First-principles data

Compound	Case	Theory	Remark	Result
gaseous Ge(O)Me⁺	singlet, cation of: methyloxogermanium	ωB97X-D3(BJ)	-	zero-point vibrational energy 1.073 eV; harmonic frequency of the softest vibrational mode 162 1/cm; highest harmonic frequency ω_max 3178 1/cm
amorphous Al2O3 with 7.2 OH per nm²	reaction O-H* + MoF6 → O-MoF5* + HF at a full inhibitor layer of butylphosphonic acid (bound by BuPO3H2 + OH* → PC4H10O3* + H2O; 5.4 per nm²), 1.11 nm² cell, gas at 10 Pa	transition-state theory on HSE06-D3(BJ)//r2SCAN+rVV10	not checked against measurements; from a constrained structure, not a true saddle; one patch of a glass that a learned potential made; the final products' energy is unknown; the reference layer relaxed to a lower form; the slab has a lower form; with estimated vibrations	log10 of the net turnover frequency in s⁻¹ at 250 °C, neglecting competing reactions -50.5; log10 of the net turnover frequency in s⁻¹ at 400 °C, neglecting competing reactions -39.5; log10 of the net turnover frequency in s⁻¹ at 550 °C, neglecting competing reactions -32.5
third transition state in the aqueous cleavage of the Ge-F bond of Ge(OH)3-F by water	3 further explicit waters, in pure water, associative path; at this point: Ge-F breaks	ωB97M-V/SMD//B3LYP-D4	-	Ge-F Wiberg bond order (bond to the leaving group) 0.12; central Ge atomic charge (IAO) 1.78 e; partial charge on the leaving fluorine from intrinsic atomic orbital analysis -0.62 e
gaseous Ti(NH2)(NMe2)2⁺	cation of: amidobis(dimethylamido)titanium	ωB97M-V//ωB97X-D3(BJ)	-	spin degeneracy of the electronic ground state 1